Formula, Case, Functional, Remark, Result
Σ49 (853)[-111] symmetric tilt grain boundary in bcc Mo, -, r²SCAN + Landauer transport, this method missed its lab check; may not be converged, RA 0.832 fΩ m²; average electron reflection coefficient 49.8 %; G/A (Landauer) 0.5988 ×10¹⁵ S/m²
the Σ3 (110)/(114)[1-10] asymmetric tilt grain boundary in CsCl-type RuAl, -, PBEsol + Landauer transport, the same calculation in r2SCAN missed its lab check on pure metals' clean boundaries, RA 1.29 fΩ m²; 1 − T̄ for electrons incident from the (110) grain (T̄ = mean transmission probability) 64.0 %; 1 − T̄ for electrons incident from the (114) grain (T̄ = mean transmission probability) 62.8 %; G/A (Landauer) 0.4908 ×10¹⁵ S/m²
hcp Ru(0001)/fcc Rh(111) interface, "listed from the bottom up, strained by up to 0.3%, each crystal's close-packed rows turned from the last one's by 22°", LAK + Landauer transport, the same calculation in r2SCAN missed its lab check; an idealized interface, RA 0.570 fΩ m²; average reflection probability R for electrons incident from the lower Ru side 45.9 %; mean electron reflection probability for incidence from the upper Rh 58.7 %; G/A (Landauer) 0.9177 ×10¹⁵ S/m²
(11-24)[1-100] symmetric tilt grain boundary in AlB2-type TiB2, -, LAK + Landauer transport, the same calculation in r2SCAN missed its lab check on pure metals' clean boundaries; a lower structure may exist, RA 5.36 fΩ m²; average electron reflection coefficient 63.2 %; G/A (Landauer) 0.1180 ×10¹⁵ S/m²
Σ3 (552)/(112)[1-10] asymmetric tilt grain boundary of CsCl-structured NiAl, -, PBEsol + Landauer transport, the same calculation in r2SCAN missed its lab check on pure metals' clean boundaries; a lower structure may exist, RA 0.711 fΩ m²; 1 − T̄ for electrons incident from the (552) grain (T̄ = mean transmission probability) 43.0 %; 1 − T̄ for electrons incident from the (112) grain (T̄ = mean transmission probability) 42.6 %; G/A (Landauer) 0.6025 ×10¹⁵ S/m²
[1-100] symmetric tilt grain boundary with boundary plane (11-27) in hcp Zr, -, r²SCAN + Landauer transport, this method missed its lab check; may depend on the cell's size, RA 3.27 fΩ m²; average electron reflection coefficient 65.7 %; G/A (Landauer) 0.2008 ×10¹⁵ S/m²
"RhSi grain boundary (MnP structure type, asymmetric, 81°, planes (-5 -3 -2)/(1 -3 6))", -, PBEsol + Landauer transport, the same calculation in r2SCAN missed its lab check on pure metals' clean boundaries; may not be converged, RA 5.69 fΩ m²; 1 − T̄ for electrons incident from the (-5 -3 -2) grain (T̄ = mean transmission probability) 64.3 %; 1 − T̄ for electrons incident from the (1 -3 6) grain (T̄ = mean transmission probability) 67.3 %; G/A (Landauer) 0.1156 ×10¹⁵ S/m²
Σ75 (7-51)[11-2] symmetric tilt grain boundary in fcc Cu, -, LAK + Landauer transport, the same calculation in r2SCAN missed its lab check, RA 0.0923 fΩ m²; average electron reflection coefficient 9.68 %; G/A (Landauer) 1.049 ×10¹⁵ S/m²
(40-43) twin boundary in WC-type WC, -, PBEsol with spin–orbit coupling + Landauer transport, the same calculation in r2SCAN missed its lab check on pure metals' clean boundaries, RA 5.63 fΩ m²; average electron reflection coefficient 61.0 %; G/A (Landauer) 0.1084 ×10¹⁵ S/m²
Σ93 (825)[11-2] symmetric tilt grain boundary in fcc Al, -, PBEsol + Landauer transport, the same calculation in r2SCAN missed its lab check, RA 0.320 fΩ m²; average electron reflection coefficient 32.1 %; G/A (Landauer) 1.005 ×10¹⁵ S/m²
bcc W(110) / 3 atomic planes of Ta-terminated rock-salt TaN(111) / fcc Cu(111) junction, "bottom/middle/top, surface cell ratio 10:9:12, ε_max = 4.1%, in-plane rotation of close-packed rows between adjacent crystals 0° (lower interface), 29° (upper interface)", r²SCAN + Landauer transport, this method missed its lab check on sharp joins of pure metals; an idealized interface, RA 2.80 fΩ m²; average reflection probability R for electrons incident from the lower W side 68.9 %; mean electron reflection probability for incidence from the upper Cu 76.6 %; G/A (Landauer) 0.2598 ×10¹⁵ S/m²
"Ru2Al3 grain boundary (Os2Al3 structure type, asymmetric, 78°, planes (1 -2 11)/(6 1 -11))", -, PBEsol + Landauer transport, the same calculation in r2SCAN missed its lab check on pure metals' clean boundaries; a form of nearly equal energy has another resistance, RA 3.66 fΩ m²; 1 − T̄ for electrons incident from the (1 -2 11) grain (T̄ = mean transmission probability) 59.5 %; 1 − T̄ for electrons incident from the (6 1 -11) grain (T̄ = mean transmission probability) 64.2 %; G/A (Landauer) 0.1689 ×10¹⁵ S/m²
contact between two (001) faces of C54-phase TiSi2 with 11.9 interfacial nitrogen atoms per square nanometer, "bottom-to-top sequence, in-plane close-packed directions aligned, indexed with a < b < c", r²SCAN + Landauer transport, this method missed its lab check on sharp joins of pure metals; an idealized interface, RA 3.51 fΩ m²; average electron reflection coefficient 65.4 %; G/A (Landauer) 0.1864 ×10¹⁵ S/m²
Ti-terminated rock-salt TiN(111) / C54 TiSi2(001) junction, "stack reads bottom to top, 7-to-3 surface-cell matching with strain ≤ 2.3%, crystal-to-crystal rotation of close-packed rows 18°, lattice constants a < b < c", r²SCAN + Landauer transport, this method missed its lab check on sharp joins of pure metals; an idealized interface, RA 1.67 fΩ m²; average electron backscattering probability at the interface for incidence from the lower TiN 74.5 %; average reflection probability of electrons arriving from the overlying TiSi2 38.5 %; G/A (Landauer) 0.3379 ×10¹⁵ S/m²
bcc Mo(110)/fcc Cu(111) interface with 7.8 Cl atoms/nm², "stack order bottom → top, 11:14 coincidence-lattice match, strained by at most 1.7%, twist angle 4° between consecutive crystals' close-packed rows", PBEsol + Landauer transport, the same calculation in r2SCAN missed its lab check on sharp joins of pure metals; an idealized interface, RA 1.93 fΩ m²; average reflection probability R for electrons incident from the lower Mo side 70.1 %; mean electron reflection probability for incidence from the upper Cu 67.9 %; G/A (Landauer) 0.3574 ×10¹⁵ S/m²
C54 TiSi2(001) / 2.6 O atoms per nm² / bcc Mo(110) junction, "stack reads bottom to top, 4-to-11 surface-cell matching with strain ≤ 2%, crystal-to-crystal rotation of close-packed rows 13°, lattice constants a < b < c", r²SCAN + Landauer transport, this method missed its lab check on sharp joins of pure metals; an idealized interface, RA 2.15 fΩ m²; average electron backscattering probability at the interface for incidence from the lower TiSi2 46.6 %; mean electron reflection probability for incidence from the upper Mo 75.3 %; G/A (Landauer) 0.2841 ×10¹⁵ S/m²